First-principles data

Formula & Space group & Theory & Result \\
\hline
C16H11ClN2O4 & P-1 & r²SCAN with spin–orbit coupling & valence spin splitting 0.00 meV; valence spin splitting coefficient α 0.00 eV Å; conduction spin splitting 0.00 meV; conduction spin splitting coefficient α 0.00 eV Å \\
potassium titanium iodide (KTiI3) & P1 & r²SCAN+U+rVV10 & other spins edge below the valence band top 0.06 eV; other spins edge above the conduction band bottom 0.00 eV \\
uranium neptunium plutonium nitride (U3Np2PuN6) & C2/m & r²SCAN & sizes of spin moments (with spin-orbit coupling, Np) 2.73 μB; sizes of spin moments (with spin-orbit coupling, Pu) 4.09 μB \\
nickel iron tantalum oxide (NiFeTa4O12) & Cmmm & r²SCAN+U & bulk modulus 208 GPa \\
bismuth gallium zirconium oxide (BiGaZrO5) & C2/c & r²SCAN shifted to the HSE06 gap with spin–orbit coupling & refractive index at long wavelengths 2.24; electronic permittivity 5.01; refractive index at 589 nm 2.35; birefringence at long wavelengths 0.117; birefringence at 589 nm 0.130; Abbe number 13 \\
Ag3(NO3)2(N3) & Cmc21 & r²SCAN & volume 12.8 Å³ per atom \\
titanium germanide (Ti2Ge) & P63/mmc & r²SCAN & states at the Fermi level per eV per atom of its element (Ti 3d) 0.11; states at the Fermi level per eV per atom of its element (Ge 4s) 0.003; states at the Fermi level per eV per atom of its element (Ge 4p) 0.011 \\
Cs6H5Br & C2/m & r²SCAN+rVV10 & nearest neighbours (Cs–H) 3.01 Å; nearest neighbours (Cs–Br) 3.48 Å \\
BaCa2La intermetallic & R3m & r²SCAN & volume 46.3 Å³ per atom \\
cesium thallium lanthanum chloride (CsTl2LaCl6) & R3 & r²SCAN+rVV10 & mean electron effective mass 31.00 electron masses \\
TiNb3Mn4 intermetallic & P4/mmm & r²SCAN & volume 13.9 Å³ per atom \\
PdAl3 & P21/m & r²SCAN & nearest neighbours (Pd–Al) 2.59 Å \\